Calculated properties

compound  space group  method  result
Ba2NiRhZn6  R-3m  DFT-r2SCAN  calculated band gap 0.00 eV
Ni₃Au₂Ga₈  Cmmm  DFT-r2SCAN  interband ε2 (0.5 eV) 76; interband ε2 (0.75 eV) 55; interband ε2 (1 eV) 37; interband ε2 (1.25 eV) 27; interband ε2 (1.5 eV) 25; interband ε2 (2 eV) 21
Hf3AsP2  P63/mmc  DFT-r2SCAN  width of hyperbolic range 0.00 eV; mean interband ε2 from 800 to 2500 nm 42
CrPdAs  P-62m  DFT-r2SCAN  formation energy -0.29 eV/atom